{"formula": "amorphous Si3N4 slab bearing 4.3 NH2 and 4.3 NH per square nanometer of surface", "case": "band of the wag of NH2 bonded to Si (one mode per cell), cell area 1.2 nm²", "xc": "DFT (PBEsol)", "remark": "such values missed their lab check in r2SCAN+rVV10; one small patch, and a learned potential made the glass; less sure, as it couples to atoms that were held", "harmonic vibrational wavenumber ν̃ [cm-1]": 667}
{"formula": "amorphous SiO2 with 4.1 OH per nm²", "case": "band of the Si-O stretch of OH bonded to Si (mixed with the motion of the slab's own bonds; the lower in wavenumber of 2 such; one mode per cell) at the reacting site after the step O-H* + SiMe3(NMe2) → O-SiMe2(NMe2)* + CH4, 1.5 nm² cell", "xc": "r²SCAN+rVV10", "remark": "such values missed their lab check in r2SCAN+rVV10; one small patch, and a learned potential made the glass; noisy force constants; the product may have lower forms", "harmonic vibrational wavenumber ν̃ [cm-1]": 940}
{"formula": "Si(111), with one H on each top Si atom", "case": "band of the C-H stretch of CH2 bonded to C and N (the higher in wavenumber of 2 such; 3 modes per cell) at the reacting site after the step Si-H* + Hf(NEtMe)4 → Si-Hf(NEtMe)3* + HNEtMe, 1.2 nm² cell", "xc": "DFT (PBEsol)", "remark": "the product may have lower forms", "intensity-weighted average harmonic wavenumber [cm-1]": 2972}
{"formula": "cubic yttrium(III) oxide", "case": "substitutional nitrogen impurity at the oxygen site paired with a substitutional hafnium impurity at the yttrium site, charge +1, C1 symmetry, local vibrational mode: the only one, mainly a stretch of Hf-N", "xc": "HSE06 at r²SCAN's lattice", "remark": "its lab check passed, but had no case like this; may lie within the host's longitudinal optical band", "ω_harm [cm-1]": 643}
{"formula": "hydroxylated monoclinic HfO2(-111), with 2.3 terminal OH and 2.3 bridging OH per nm²", "case": "band of the torsion of OH bonded to Hf (mixed with the motion of the slab's own bonds; one mode per cell) at the reacting site before the step O-H* + MoO2Cl2 → O-MoO2Cl* + HCl, 1.3 nm² cell", "xc": "DFT (PBEsol)", "remark": "such values missed their lab check in r2SCAN+rVV10; less sure, as it couples to atoms that were held", "harmonic vibrational wavenumber ν̃ [cm-1]": 553}
{"formula": "Ge(100)-2×1 saturated with one OH and one H per dimer (OH groups aligned on one side of the row)", "case": "band of the skeletal bend at Mo bonded to Cl and three O (the higher in wavenumber of 2 such; one mode per cell) at the reacting site after the step O-H* + MoO2Cl2 → O-MoO2Cl* + HCl, cell area 1.3 nm²", "xc": "DFT (PBEsol)", "remark": "the product may have lower forms", "harmonic vibrational wavenumber ν̃ [cm-1]": 356}
{"formula": "bare Ru(0001)", "case": "band of the up-and-down vibration of H bonded to three Ru (one mode per cell) at the reacting site after the step EtSH → SEt* + H* (EtSH dissociates at a bond to H), 1.0 nm² cell", "xc": "DFT (PBEsol)", "remark": "such values missed their lab check in r2SCAN+rVV10; the product may have lower forms", "harmonic vibrational wavenumber ν̃ [cm-1]": 1194}
{"formula": "zinc blende SiGe", "case": "hydrogen interstitial defect paired with a substitutional phosphorus impurity at the germanium site, an ordered alloy, charge 0, C3v symmetry, local vibrational mode: the highest of 4, mainly a stretch of Si-H", "xc": "HSE06 at r²SCAN's lattice", "harmonic vibrational frequency (64-site supercell, single k-point) [cm-1]": 1839}
{"formula": "gaseous SnO(OH)⁻", "case": "singlet, anion of: hydroxooxotin", "xc": "ωB97X-D3(BJ)", "harm. freq. (mode 1/6, ascending) [cm-1]": 199, "harm. freq. (mode 2/6, ascending) [cm-1]": 478, "harm. freq. (mode 3/6, ascending) [cm-1]": 491, "harm. freq. (mode 4/6, ascending) [cm-1]": 776, "harm. freq. (mode 5/6, ascending) [cm-1]": 801, "harm. freq. (mode 6/6, ascending) [cm-1]": 3826}
{"formula": "α-Al2O3", "sg": "R-3c", "case": "C on O's site next to N on O's site, charge -1, C1 symmetry, local vibrational mode: the only one", "xc": "PBEsol at r²SCAN's lattice", "remark": "its lab check passed, but had no case like this", "ω_harm [cm-1]": 982}
{"formula": "2H-MoS2", "sg": "P63/mmc", "case": "C on S's site next to a vacancy of S, 2H polytype, at the measured lattice, charge -2, C3v symmetry, local vibrational mode: the highest of 2, 2-fold degenerate", "xc": "r2SCAN meta-GGA", "ω_harm [cm-1]": 704, "ω_harm (reduced displacement set for functional comparison) [cm-1]": 708, "harmonic vibrational wavenumber after ¹²C → ¹³C isotopic substitution of the defect's C [cm-1]": 678}
{"formula": "β-gallia", "sg": "C2/m, No. 12", "case": "oxygen interstitial paired with an oxygen interstitial, charge +2, at a 3-fold site of O, C1 symmetry, local vibrational mode: the highest of 2, shared by the defect's O and O", "xc": "HSE06 at r²SCAN's lattice", "remark": "its lab check passed, but had no case like this", "ω_harm [cm-1]": 1073}
{"formula": "4H-carborundum", "case": "hydrogen interstitial defect paired with a silicon-on-carbon antisite, 4H polytype, charge +1, Cs symmetry, local vibrational mode: the highest of 3, mainly a stretch of Si-H", "xc": "r2SCAN meta-GGA", "ω_harm [cm-1]": 2184, "harmonic vibrational frequency of the deuterated defect (H → D) [cm-1]": 1572, "harmonic wavenumber for ²⁸Si → ³⁰Si substitution at a site 1.48 Å from the H atom of the defect [cm-1]": 2182}
{"formula": "gaseous TeHI", "case": "name: hydridoiodotellurium", "xc": "ωB97X-D3(BJ)", "harm. freq. (mode 1/3, ascending) [cm-1]": 236, "harm. freq. (mode 2/3, ascending) [cm-1]": 640, "harm. freq. (mode 3/3, ascending) [cm-1]": 2202}
{"formula": "gaseous AlHBr2", "case": "name: dibromohydridoaluminium", "xc": "ωB97X-D3(BJ)", "harm. freq. (mode 1/6, ascending) [cm-1]": 108, "harm. freq. (mode 2/6, ascending) [cm-1]": 377, "harm. freq. (mode 3/6, ascending) [cm-1]": 446, "harm. freq. (mode 4/6, ascending) [cm-1]": 494, "harm. freq. (mode 5/6, ascending) [cm-1]": 649, "harm. freq. (mode 6/6, ascending) [cm-1]": 2032}
{"formula": "gaseous CH2Cl⁺", "case": "singlet, cation of: chloromethyl radical", "xc": "ωB97X-D3(BJ)", "harm. freq. (mode 1/6, ascending) [cm-1]": 1053, "harm. freq. (mode 2/6, ascending) [cm-1]": 1087, "harm. freq. (mode 3/6, ascending) [cm-1]": 1172, "harm. freq. (mode 4/6, ascending) [cm-1]": 1490, "harm. freq. (mode 5/6, ascending) [cm-1]": 3112, "harm. freq. (mode 6/6, ascending) [cm-1]": 3246}
{"formula": "gaseous SnBr3⁺", "case": "singlet, cation of: tin tribromide", "xc": "ωB97X-D3(BJ)", "harm. freq. (mode 1/6, ascending) [cm-1]": 70, "harm. freq. (mode 2/6, ascending) [cm-1]": 72, "harm. freq. (mode 3/6, ascending) [cm-1]": 86, "harm. freq. (mode 4/6, ascending) [cm-1]": 252, "harm. freq. (mode 5/6, ascending) [cm-1]": 347, "harm. freq. (mode 6/6, ascending) [cm-1]": 348}
{"formula": "gaseous MnBr2", "case": "name: manganese dibromide", "xc": "ωB97X-D3(BJ)", "harm. freq. (mode 1/4, ascending) [cm-1]": 61, "harm. freq. (mode 2/4, ascending) [cm-1]": 62, "harm. freq. (mode 3/4, ascending) [cm-1]": 211, "harm. freq. (mode 4/4, ascending) [cm-1]": 400}
{"formula": "gaseous SbHBr2⁺", "case": "doublet, rearranged, cation of: dibromohydridoantimony", "xc": "ωB97X-D3(BJ)", "harm. freq. (mode 1/6, ascending) [cm-1]": 64, "harm. freq. (mode 2/6, ascending) [cm-1]": 89, "harm. freq. (mode 3/6, ascending) [cm-1]": 166, "harm. freq. (mode 4/6, ascending) [cm-1]": 309, "harm. freq. (mode 5/6, ascending) [cm-1]": 489, "harm. freq. (mode 6/6, ascending) [cm-1]": 2618}
{"formula": "gallium(III) nitride", "case": "substitutional lithium impurity at the gallium site paired with a substitutional calcium impurity at the gallium site, charge -2, Cs symmetry, local vibrational mode: the highest of 5 found about its light atoms, mainly a stretch of N-Li, in a phonon gap", "xc": "RPBE at r²SCAN's lattice", "remark": "its lab check passed, but had no case like this; the defect has a further local mode, which wasn't calculated; further local modes may be missing", "ω_harm [cm-1]": 494}
{"formula": "Cu(111) (clean)", "case": "gain peak (mostly the wag of CH2 bonded to C and S) in the infrared difference spectrum (after less before, reacting groups only, field normal to the surface, 20 cm-1 line width) of the step EtSH → SEt* + H* (EtSH dissociates at a bond to H), cell area 0.9 nm²", "xc": "r²SCAN+rVV10", "remark": "such values missed their lab check in r2SCAN+rVV10; the product may have lower forms", "harmonic vibrational wavenumber ν̃ [cm-1]": 1247}
{"formula": "gaseous PtOCl2⁻", "case": "doublet, anion of: dichlorooxoplatinum", "xc": "ωB97X-D3(BJ)", "harm. freq. (mode 1/6, ascending) [cm-1]": 104, "harm. freq. (mode 2/6, ascending) [cm-1]": 116, "harm. freq. (mode 3/6, ascending) [cm-1]": 141, "harm. freq. (mode 4/6, ascending) [cm-1]": 333, "harm. freq. (mode 5/6, ascending) [cm-1]": 338, "harm. freq. (mode 6/6, ascending) [cm-1]": 769}
{"formula": "gaseous SiCl3⁻", "case": "singlet, anion of: silicon trichloride", "xc": "ωB97X-D3(BJ)", "harm. freq. (mode 1/6, ascending) [cm-1]": 153, "harm. freq. (mode 2/6, ascending) [cm-1]": 153, "harm. freq. (mode 3/6, ascending) [cm-1]": 214, "harm. freq. (mode 4/6, ascending) [cm-1]": 399, "harm. freq. (mode 5/6, ascending) [cm-1]": 400, "harm. freq. (mode 6/6, ascending) [cm-1]": 447}
{"formula": "sinoite (disilicon dinitride oxide)", "case": "hydrogen interstitial defect paired with a substitutional boron impurity at the silicon site, charge 0, C1 symmetry, local vibrational mode: the highest of 2, mainly a stretch of O-H", "xc": "PBEsol at r²SCAN's lattice", "ω_harm [cm-1]": 3667}
{"formula": "bixbyite indium sesquioxide", "case": "substitutional germanium impurity at the indium site paired with a substitutional carbon impurity at the oxygen site, charge +3, C1 symmetry, local vibrational mode: the 2nd highest of 4, mainly a stretch of O-C", "xc": "r2SCAN meta-GGA", "remark": "its lab check passed, but had no case like this", "ω_harm [cm-1]": 1317, "harmonic vibrational wavenumber after ¹²C → ¹³C isotopic substitution of the defect's C [cm-1]": 1283, "harmonic vibrational frequency with ¹⁸O substituted for ¹⁶O at an O site 1.29 Å from the defect C atom [cm-1]": 1293}
{"formula": "(111)-oriented diamond with hydrogen termination (one H per topmost C)", "case": "band of the bend of CH bonded to three C (mixed with the umbrella of CH3 bonded to Si; 7 modes per cell) at the reacting site after the step C-H* + SiMe3(NMe2) → C-SiMe3* + HNMe2, cell area 0.9 nm²", "xc": "rev-vdW-DF2", "remark": "the product may have lower forms", "intensity-weighted average harmonic wavenumber [cm-1]": 1237}
{"formula": "zinc(II) oxide", "case": "nitrogen interstitial defect, charge 0, Cs symmetry, local vibrational mode: the 3rd highest of 3, in a phonon gap", "xc": "PBEsol at r²SCAN's lattice", "remark": "its lab check passed, but had no case like this", "ω_harm [cm-1]": 329}
{"formula": "gaseous MoH2⁺", "case": "sextet, rearranged, cation of: molybdenum dihydride", "xc": "ωB97X-D3(BJ)", "harm. freq. (mode 1/3, ascending) [cm-1]": 905, "harm. freq. (mode 2/3, ascending) [cm-1]": 936, "harm. freq. (mode 3/3, ascending) [cm-1]": 4017}